ZrBa2S2Te2 (I4/mmm, tetragonal) / SevenNet-l3i5 (machine-learned potential) (remark: without LO-TO splitting) / top optical phonon: 266 cm-1